Calculated properties

| compound | symmetry | system | functional | computed band gap [eV] |
|---|---|---|---|---|
| AuIrS<sub>2</sub> (gold iridium sulfide) | R-3m | -2% uniaxial deformation along [0001] | HSE | 2.16 |